DFT results

Sc3Hf3Os4Ir2 (P-3m1) by PBEsol => phonon contribution to the resistivity at room temperature along the best-conducting axis, including spin-orbit effects 2.83 μΩ-cm, electrical resistivity anisotropy ratio (max/min) including spin-orbit coupling 1.03, ρph(77 K) from Ziman's formula (SOC included) 0.46 μΩ-cm, temperature coefficient of resistivity (TCR) due to electron-phonon scattering at room temperature, including spin-orbit interaction 0.363 % per K, Drude electron collision time at room temperature with spin-orbit effects included 83.1 fs, Drude plasma frequency ωp from PBEsol with SOC 4.54 eV
Hf2BeB (Amm2) by PBEsol => phonon contribution to the resistivity at room temperature along the best-conducting axis, including spin-orbit effects 30.49 μΩ-cm, electrical resistivity anisotropy ratio (max/min) including spin-orbit coupling 2.91, ρph(77 K) from Ziman's formula (SOC included) 8.27 μΩ-cm, temperature coefficient of resistivity (TCR) due to electron-phonon scattering at room temperature, including spin-orbit interaction 0.379 % per K, Drude electron collision time at room temperature with spin-orbit effects included 6.7 fs, Drude plasma frequency ωp from PBEsol with SOC 3.89 eV
Au2 Cs1 In3 (R3̄m) by PBEsol => phonon contribution to the resistivity at room temperature along the best-conducting axis, including spin-orbit effects 19.44 μΩ-cm, electrical resistivity anisotropy ratio (max/min) including spin-orbit coupling 45.94, ρph(77 K) from Ziman's formula (SOC included) 6.35 μΩ-cm, temperature coefficient of resistivity (TCR) due to electron-phonon scattering at room temperature, including spin-orbit interaction 0.341 % per K, Drude electron collision time at room temperature with spin-orbit effects included 13.0 fs, Drude plasma frequency ωp from PBEsol with SOC 3.61 eV